Computed values

Formula & Symmetry & System & Method & Calculated band gap [eV] & lab value \\
\hline
MnCoSn4 & - & (100) film, about 10 Å thick, with In for the outermost Sn & PBEsol & 0.00 & - \\
CsRbAuCl & R3m, #160 & - & GW (G0W0 from PBE) & 4.68 & - \\
Y2IrIn & P4/mmm & - & HISS & 0.00 & - \\
LaPdSiGe & Amm2, #38 & - & HSE06 & 0.00 & - \\
V₅Pd₇ (100) & C2/m, #12 & 12.2 Å film & LDA & 0.00 & - \\
A15 Nb₃Pt & Pm3̄n, #223 & - & WC & 0.00 & band gap 0 eV (A15, a metal, no gap) \\
Ag₂CuInS₄ & I4̄, #82 & - & PBEsol & 0.00 & - \\
La₂Rh₂Au (110) & Cmmm, #65 & 3.8 Å film & HSE06 & 0.00 & - \\
CaRuCuSi₂ & - & (100) surface slab, about 8 Å thick & HSE06 & 0.00 & - \\
TiAgAl₂ (100) & I4̄m2, #119 & 7.8 Å film & HSE12 & 0.00 & - \\
BeCdPb2As4 & I-42m & - & PBEsol & 0.00 & - \\
Pb₄MgS₃Se₂ & I4mm, #107 & - & GW (G0W0 from r2SCAN) & 1.32 & - \\